When inverse Heusler Co2NiGa is calculated with r2SCAN meta-GGA, the calculated energy band gap is 0.00 eV. When hexagonal In1 La1 Pd1 (space group P-62m, hexagonal) is calculated with r2SCAN meta-GGA, the E_form is -0.89 eV per atom. When hexagonal scandium aluminate (space group P6_3cm, hexagonal) is calculated with r2SCAN meta-GGA, the shear elastic modulus is 112 GPa and the elastic modulus (E) is 283 GPa. In the lab, ScAlO3 (perovskite, Pnma) shows a shear modulus of 140 GPa (isotropic aggregate value). We ran r2SCAN meta-GGA on tetragonal Bi2 Ni1 Rh1 Y2 (space group P-4m2, tetragonal) and found that its atomic volume is 23.4 Å³ per atom. We ran HSE06 with spin-orbit coupling on AgCu3I4 (space group P-43m) and found that its calculated energy band gap is 2.31 eV. We ran r2SCAN meta-GGA on the hexagonal B2 Co3 Hf1 (10-10) surface (space group P6/mmm, hexagonal) (no spin) and found that its surface energy σ is 2.83 J/m2. We ran the study of a defect in DD-RSH-CAM (with r2SCAN+rVV10's lattice and size correction) on H_i in monoclinic lead sesquioxide (space group P2_1/c, monoclinic) and found that its DD-RSH-CAM formation energy of H_i⁺ at the VBM referenced to H2 gas is -2.40 eV. We ran r2SCAN meta-GGA on the tetragonal Ga4 Mg3 Pt17 (101) surface (space group P422, tetragonal) and found that its surface energy σ is 1.83 J/m2. When CuZnSc2GaO6 (space group P2/m) is calculated with HSE06 hybrid DFT, the calculated energy band gap is 2.97 eV. We ran r2SCAN+rVV10 on triclinic Cd11 Hg6 S12 Se6 Sn1 (space group P1, triclinic) and found that its bulk modulus is 48 GPa. We ran DFT (PBEsol) on orthorhombic B12 In2 Ti7 (space group Immm, orthorhombic) and found that its mass density is 5.37 g/cc, its energy relative to competing phases is 56 meV per atom and its electronic DOS g(E_F) is 0.20 per eV per atom. When tetragonal Au2 O4 Sr1 (space group P4_2/mmc, tetragonal) is calculated with r2SCAN+rVV10, the mass density is 8.18 g/cc, the energy relative to competing phases is 138 meV per atom and the cohesion energy is 4.14 eV per atom. When lutetium aluminum garnet (LuAG) is calculated with r2SCAN meta-GGA, the atomic volume is 10.5 Å³ per atom. When NaGeNbO5 (space group P21/c) (element: Na) is calculated with r2SCAN meta-GGA, the binding energy of the most weakly bound Na atom is 5.56 eV, the potential vs. Na metal for removing the least tightly bound Na atom is 5.56 V, the volume occupied by the most loosely bound sodium atom is -5.3 Å3, the change in total magnetic moment of the cell on removing one Na atom is 1 Bohr magnetons and the onset potential for sodium extraction is 5.56 V. We ran r2SCAN meta-GGA on the trigonal O1 Sn2 Ti6 (10-11) surface (space group P-3m1, trigonal) and found that its work function φ is 3.94 eV. When MgMoN2 (space group P63/mmc) is calculated with r2SCAN meta-GGA, the high-frequency dielectric constant ε_∞ (r2SCAN) is 11.13. We ran r2SCAN meta-GGA on orthorhombic Al3 As5 Sn1 Zn1 (space group C222, orthorhombic) and found that its mass density is 4.45 g/cc, its energy relative to competing phases is 38 meV per atom and its cohesion energy is 3.43 eV per atom. When orthorhombic Ca1 Ge1 O4 Zn1 (space group Pnma, orthorhombic) is calculated with r2SCAN meta-GGA, the magnetic moment is 0.00 μ_B/atom. When cubic B6 Co8 Ni13 Sb2 (space group Fm-3m, cubic) is calculated with r2SCAN meta-GGA, the bulk modulus is 236 GPa. We ran r2SCAN meta-GGA on the rhombohedral Gd2 O2 Se3 V2 (10-17) surface (space group R-3m, rhombohedral) and found that its IP is 3.86 eV. When the (10-1) surface of Ac2MgHfTe6 (space group P21/c) is calculated with r2SCAN+rVV10, the surface energy σ is 0.55 J/m2. When the monoclinic Bi1 Co3 Sn2 Ta1 Ti1 V1 (21-1) surface (space group Cm, monoclinic) (no spin) is calculated with DFT (PBEsol) (remark: may be polar), the surface energy σ is 2.10 J/m2. When monoclinic Cu2 S3 (space group C2, monoclinic) is calculated with HSE06 hybrid DFT, the calculated lowest direct bandgap is 1.54 eV. We ran r2SCAN+rVV10 on monoclinic Hg3 K4 Mo1 S8 (space group P2, monoclinic) and found that its atomic volume is 27.0 Å³ per atom.